Simulation summary

PtAl2 (Fm-3m), C1 fluorite lattice, fully relaxed shear along [1-10] on the (111) plane | r2SCAN (remark: not checked against measurements; in r2SCAN an instability sets in before the peak) | critical engineering shear strain at the stress peak 11.4 %